DFT results

crystal  space group  case  method  remark  result  experiment
Ga4SbAs3  P-43m  using the In4SbAs3 cell parameters  MACE-MPA-0 (machine-learned potential)  -  isotropic shear modulus μ (Hill approximation) 24.42 GPa; E_VRH 51.97 GPa; elastic stiffness constant C11 44.96 GPa; elastic stiffness constant C12 7.34 GPa; elastic stiffness constant C44 29.07 GPa; Poisson's ratio (Hill) 0.064  -
Sb4S3Se3  Pmc2_1  +3.6% axial strain along [001] at fixed cross-section  PBE+D3(BJ)  -  avg. NN distance rNN 2.620 Å; shortest bond length from S to its first coordination sphere 2.576 Å; d_max from S to its first coordination shell 2.686 Å  -
TaNbS5  Pm  -  GGA-PBE  -  average volume per atom 24.7 Å³ per atom  -
Al2PN  P-4m2  using the Ga2PN cell parameters  GGA-PBE  doubtful: differences from other cells or methods may come from unequal k-meshes, smearings or other settings  isotropic shear modulus μ (Hill approximation) 63.26 GPa; E_VRH 154.5 GPa; elastic stiffness constant C11 176.9 GPa; elastic stiffness constant C12 37.59 GPa; elastic stiffness constant C13 66.35 GPa; elastic stiffness constant C33 138.4 GPa  -
GaInB2N4  P4/mmm  -  LDA  doubtful: it includes the strain energy of another functional's geometry  formation energy 0.63 eV atom⁻¹  -
cubic ZnS  -  at a pressure of 2 GPa  HSE06@PBE  -  calculated bandgap 3.29 eV  ZnS (β, F-43m) at ambient pressure: band gap = 3.6 eV (0 K)
NaAgBr2  P4/mmm  on the lattice of NaAgCl2  HSE06@PBE  -  calculated lowest direct band-gap energy E_dir 4.264 eV  -
Ag5CuSn2  Pmm2  ε_biax = -2% in the (100) plane  GGA-PBE  -  calculated bandgap 0.00 eV  -
MnFe6Co  P4/mmm  ordered, space group P4/mmm, 0% unlike pairs  GGA-PBE  -  net spin moment 2.04 μB/atom  -
Pt3Au5  P4mm  -  r²SCAN  doubtful: it includes the strain energy of another functional's geometry  formation energy 0.03 eV atom⁻¹  -
Mn3SnN  Pm-3m  -  GGA-PBE  -  mean density of states in a window of roughly ±0.2 eV centred on EF 0.829 states/eV per atom; spin polarization near the Fermi level 5.64 %; max. atomic spin moment ms 1.045 μ_B  Mn3SnN (T1 tetragonal (c/a > 1)): ordered moment = 3.5 μB (for Mn, Mn(III) site, approximate, preliminary data, neutron diffraction)
Al4Te2SeS  P3m1  -  PBE+D3(BJ)  -  volumetric mass density 3.707 g/cm3; avg. NN distance rNN 2.520 Å; lattice parameter a 3.857 Å; unit cell dimension c 16.49 Å; mean distance d_avg of the 4 nearest atoms from the Al site 2.541 Å  -
GeSi5N8  R-3m  -  GGA-PBE  -  calculated lowest direct band-gap energy E_dir 2.451 eV  -
TiNbAl2  Pmmm  -  GGA-PBEsol  without LO-TO splitting  highest phonon wavenumber at q = 0 (without LO–TO splitting) 319 cm^-1  -
CoAgSi2  Pmc2_1  ε_biax = -1% in the (100) plane  revPBE  -  mean density of states in a window of roughly ±0.2 eV centred on EF 0.363 states/eV per atom  -
AgCuAl2  P-3m1  -  GGA-PBEsol  -  volumetric mass density 5.635 g/cm3; avg. NN distance rNN 2.513 Å; lattice parameter a 3.805 Å; unit cell dimension c 5.296 Å; mean distance d_avg of the 8 nearest atoms from the Ag site 2.668 Å  -
Cd2ZnCl6  P-3m1  +1.5% uniaxial strain along [11-20]  r2SCAN+D3(BJ)  -  mean transverse normal strain -0.491 %  -
Cu2CdSnO4  P-3m1  at a pressure of 4 GPa  PBEsol+D3(BJ)  -  mean density of states in a window of roughly ±0.2 eV centred on EF 0.521 states/eV per atom; max. atomic spin moment ms 0.001 μ_B  -
CSi2O6  C2  -  HSE06@PBE  -  calculated bandgap 8.44 eV  -
HfTa2NbC4  Cm  -  GGA-PBEsol  -  formation energy -0.78 eV atom⁻¹  -
CoTi2P2Cl2  Cm  -  GGA-PBEsol  -  mean density of states in a window of roughly ±0.2 eV centred on EF 0.721 states/eV per atom  -
SrGa2TiO6  R32  using the SrAl2TiO6 cell parameters  r²SCAN  -  avg. NN distance rNN 1.904 Å; mean distance d_avg of the 6 nearest atoms from the Ga site 1.929 Å  -
CuPdNiGa  F-43m  -  optB88-vdW  -  mean density of states in a window of roughly ±0.2 eV centred on EF 0.532 states/eV per atom; mean carrier speed at the Fermi energy 5.705 10⁵ m/s  -
ilmenite CdSnO3  -  using the CaSnO3 cell parameters  optB88-vdW  doubtful  mh* (harmonic average over directions) 2.599 m0  -